1. Ti2AlN [#194], platinum diffusing by the vacancy mechanism, on the Al sublattice, in a pair with one Al vacancy: DFT (r2SCAN) Bader charge of Pt (in the lowest state) -2.69 e, magnetic moment of Pt (in the lowest state) 0.03 μB, relaxation volume (in the lowest state) -1.0 Å³, shortest Pt-Ti distance (in the lowest state) 2.80 Å, shortest Pt-Al distance (in the lowest state) 2.83 Å
2. bare (111)-oriented platinum surface, surface Pt atom (bonded to 9 Pt, and to Co of the adsorbate; level with the adsorbate-free surface's top heavy atom; one of 2 alike) beside the adsorbed product of the step Co(C5H5)(CO)* → Co(C5H5)* + CO* (earlier: CoCp(CO)2 dissociates at its bond to CO), coverage 0.94 × 10¹⁴ cm⁻²: r2SCAN on r2SCAN+rVV10 geometries (remark: the program warned about the relaxation's electronic state; the product may have lower forms) Bader charge of Pt (ground state) -0.14 e, Bader charge of Pt (with the core hole, counting its charge) -0.08 e, range of the initial-state Pt 4f7/2 shifts over the like atoms (highest less lowest) 0.09 eV
3. VN [#187], platinum diffusing by the vacancy mechanism, substituting for V, as a complex with a vacant V site: DFT (r2SCAN) (remark: a structure wasn't relaxed in its final electronic state) Bader charge of Pt (at the transition state) 0.54 e, magnetic moment of Pt (at the transition state) 0.01 μB, relaxation volume (at the transition state) 6.3 Å³, shortest Pt-N distance (at the transition state) 2.01 Å, shortest Pt-V distance (at the transition state) 2.53 Å
4. Nb4N3 [#139], platinum diffusing by the vacancy mechanism, on the Nb sublattice, in a pair with one Nb vacancy: DFT (r2SCAN) Bader charge of Pt (in the lowest state) -0.70 e, magnetic moment of Pt (in the lowest state) 0 μB, relaxation volume (in the lowest state) 1.0 Å³, shortest Pt-N distance (in the lowest state) 2.55 Å, shortest Pt-Nb distance (in the lowest state) 2.60 Å
5. TiTaN2 [#141], platinum substituting for tantalum, alloy with an ordered atomic arrangement: DFT (r2SCAN) Bader charge of Pt -0.01 e, magnetic moment of Pt 0 μB, relaxation volume 8.1 Å³, shortest Pt-N distance 1.99 Å, shortest Pt-Ti distance 2.51 Å
6. Pt(111)/a-HfO2/Pt(111), Pt atom (bonded to 1 O at 2.00 Å and 9 Pt at 2.61 to 2.99 Å; bonded to the added O; 2.3 Å into the electrode from the electrode's outer plane) at interstitial O (2.9 Å into the electrode from the electrode's outer plane) in a stack: DFT (r2SCAN) (remark: one small model of the interface; the stack has a lower, rebuilt form; includes a wider rearrangement of the stack) Bader charge of Pt (ground state) 0.26 e